Task: estimate the r2SCAN meta-GGA result for gamma-N₄Si₃ (uniaxially strained by -1.6% along [110]).
Answer: ΔE vs. the undeformed cell 4.750 meV/atom and σ_uniaxial (tensile > 0) -11.21 GPa

Q: What does r2SCAN meta-GGA give for AlGa₂NiPd₂Ti₃ [#38]?
A: The mass density is 7.209 g cm⁻³, the mean nearest-neighbor separation is 2.557 Å, the cell parameter a is 3.076 Å, the b is 12.31 Å, the cell length c is 7.077 Å and the average of the 11 shortest interatomic distances from the Pd site is 2.751 Å.

Task: estimate the r2SCAN+D3(BJ) result for beta-V2O5 [P21/m] (-1% biaxial strain in the (001) plane) (remark: doubtful).
Answer: me* 1.05 m_0

Q: What does MACE-MPA-0 (machine-learned potential) give for Ni3In2Se2 [R-3m]?
A: The atomic volume is 17.7 A^3/atom.

Q: What does HSE12 give for scheelite-type AsO₄Sm?
A: The atomic volume is 12.2 A^3/atom.

Q: What does DFT-LDA give for CrZn₁₂ [#204] (at the lattice parameters of CrAl₁₂)?
A: The theoretical E_gap is 0.00 eV.

Task: estimate the GGA-PBEsol result for TiIrSi [P-62m].
Answer: formation energy -1.01 eV per atom

Task: estimate the MACE-MPA-0 (machine-learned potential) result for CaO₆Ta₂ [#12].
Answer: bulk modulus B 96 GPa